* tetragonal ScPt5Zn4 [P4/mmm]: r2SCAN+SOC density of states within about 0.2 eV of the Fermi level 0.294 states/eV per atom
* trigonal Hf2TiS4Se2 [P-3m1], substitutional As impurity at the Se site, 1 in 8: r2SCAN+D3(BJ) lattice constant a 3.585 Å, lattice constant c 17.78 Å, mean distance from the doped site to its 3 nearest neighbours 2.694 Å, change in volume per atom -0.577 %
* FeCo3Ga2 [P4/mmm], (101) surface, 5.4 Å film: PBEsol surface energy 2.57 J/m²
* cinnabar-type HgSe, substitutional Si impurity at the Se site, 8.33% Si: rVV10 calculated gap between filled and empty levels 0.133 eV
* rhombohedral Ba2AuN [R-3m], (11-20) face, 18.0 Å film: WC ionization potential 2.13 eV
* lonsdaleite Ge, substitutional H impurity, 1 in 48: HSE06 calculated gap between filled and empty levels 0.000 eV
* low quartz (SiO2): LDA calculated widest gap near the Fermi level 5.862 eV, calculated gap between filled and empty levels 5.862 eV [experiment: band gap = 8.9 eV (α-quartz)]
* orthorhombic Y3AlSe2 [Immm], (001) face, 19.0 Å film: HSE06 density of states within about 0.2 eV of the Fermi level 0.193 states/eV per atom
* tetragonal Ba6SiGeO2 [I-42m]: MACE-MPA-0 (machine-learned potential) volume 31.5 Å³ per atom
* tetragonal Mg2TaPd9 [P4/mmm], substitutional Zn impurity at the Mg site, 1 in 8: HSE06 density of states within about 0.4 eV of the Fermi level 0.431 states/eV per atom
* cubic RuPdGa2 [Fm-3m], (110) face, 6.4 Å film: LDA work function 5.09 eV
* Hf4Zr2AlAs2 [Amm2]: HSE06 energy of formation -0.74 eV per atom
* AgInTe2 [I-42d]: HSE06 lattice constant a 6.533 Å, lattice constant c 12.82 Å [experiment: a = 6.42, c = 12.59 Å (chalcopyrite, 298 K)]
* orthorhombic ScTaCo2Bi2 [Pmn2_1], (100) face, 8.6 Å film: HSE03+SOC calculated band gap 0.43 eV
* orthorhombic In2AlAsSb2 [F222]: HSE06 density of states within about 0.4 eV of the Fermi level 0.318 states/eV per atom
* orthorhombic SrMgPtGa2 [Imm2]: r²SCAN volume 21.4 Å³ per atom
* Ca2Pd2Si [Fdd2], Sc substituting for Ca, 1 in 12: HSE06 substitution energy 0.38 eV
* tetragonal Nb2Rh2InSb [I-42d]: PET-OMAD-S (machine-learned potential) shear modulus (Hill average) 65.98 GPa, Young's modulus (Hill average) 173.2 GPa, elastic constant C11 242.3 GPa, elastic constant C12 112.5 GPa, elastic constant C13 109.0 GPa, elastic constant C33 241.2 GPa
* monoclinic Sc2IrNiPt2 [C2/m]: r²SCAN bulk modulus 197 GPa
* monoclinic ScSbO4 [P2_1/c], (001) face, 10.5 Å film: r²SCAN ionization potential 7.11 eV
* NiBi2O6 [P42/mnm]: HSE06 calculated band gap 0.00 eV
* cubic LaYCu2 [Fm-3m], (110) face, 5.0 Å film: PBEsol work function 2.83 eV
* MgSc4AgZn2 [R-3m], Hg substituting for Ag, 14.3% Hg: optB88-vdW density of states within about 0.4 eV of the Fermi level 0.970 states/eV per atom
* tetragonal Y4Sc3 [I4/mmm]: PET-OMat-S (machine-learned potential) volume 29.0 Å³ per atom